First-principles data

crystal	case	method	remark	result
the reaction H2O2* → 2 OH* on Mo(110)	-	optB88-vdW//rev-vdW-DF2	the same calculation in rev-vdW-DF2 missed its lab check; no saddle, as the path falls straight to the products; a reactant or product has no intact minimum	apparent barrier along the proposed path, referenced to the gas-phase reactant -1.99 eV
amorphous In-Ga-Zn oxide (In:Ga:Zn = 1:3:6)	O atom (bonded to 1 Ga and 3 Zn; 2.88 Å from the defect) at an O vacancy holding one H (charge +1; as H on metal; the missing O was bonded to 1 Ga and 2 Zn; nearest metals Ga at 1.8 Å, Zn at 1.9 Å, Zn at 2.3 Å, Zn at 2.6 Å and Ga at 3.3 Å)	r²SCAN	such values missed their lab check; a learned potential made the glass	C_Q (e²qQ/h) of ¹⁷O -2.23 MHz; electric field gradient asymmetry parameter 0.75
baddeleyite-type hafnia	point defect Se$_{\mathrm{O}}$, charge +2, on the O site with 3 Hf at 2.04 to 2.14 Å, atom: Se with 2 O at 1.92 to 2.34 Å and 8 Hf at 2.53 to 3.47 Å, part of the defect	PBEsol ΔSCF on r²SCAN geometries	such values missed their lab check, which had only other elements	Se 3d BE shift referenced to the selenium-on-oxygen defect with charge 0 2.44 eV
wurtzite-type GaN with scandium substituted on 25% of the cation sites	(0001) film at +1% biaxial strain, one quasi-random Ga36Sc12N48 cell, single domain	PBEsol	not checked against measurements	piezoelectric coefficient e$_{33}$ 1.77 C m⁻²; piezoelectric coefficient e$_{31}$ -0.45 C m⁻²; piezoelectric coefficient e$_{15}$ -0.21 C m⁻²; effective thin-film piezoelectric coefficient e$_{31}$,f -1.29 C m⁻²
Si(100)-(2×1) surface with all dimers doubly occupied by Br (one per dimer atom)	one impact of a neutral 5 eV H atom, incident along the normal, aimed at a point 0.1 Å from the highest Si atom, on a line that passes 0.77 Å from Br 2.1 Å above the top and 0.10 Å from Si at the top, slab at 0 K, depths below the host's highest atom, negative above it	r²SCAN molecular dynamics	the total energy wasn't well conserved; one trajectory, not a mean	change in potential energy ΔU at t = 143.3 fs 2.05 eV
Rh cluster with 3 atoms on Ag(111)	lowest form found, unreacted with the surface	PBEsol	the same calculation in r2SCAN+rVV10 missed its lab check	E$_{b}$/n relative to isolated adatoms (positive = attractive) 1.11 eV; dissociation energy for loss of one atom as an isolated adatom 1.89 eV; formation energy per atom relative to the bulk metal 2.17 eV; E$_{bind}$ per atom, free-atom reference (positive = stable) 4.51 eV
AlMe3 adsorbed on hydroxylated tetragonal SrTiO3(001), SrO-ended, with 3.3 OH that bridge two Sr and 3.3 lattice OH per nm²	coverage 0.83 per nm², intact	RPBE-D3//r²SCAN+rVV10	not checked against measurements; the real surface's reconstruction is left out; counts from the monomer, though the vapour can be largely dimers; the surface is metastable, as it has a lower form; a bond of the surface opens	adsorption energy (negative if bound) -2.17 eV
NH$_{2}$NH adsorbate on Ru(0001) precovered with acetylacetonate (acac) at an areal density of 1.9 nm⁻²	1.59 nm² cell, acac: acetylacetonate	optB88-vdW//rev-vdW-DF2	the same calculation in rev-vdW-DF2 missed its lab check on clean surfaces; the clean surface's cell may differ in width	ΔΔE_ads vs. clean surface (positive = weaker binding) 0.13 eV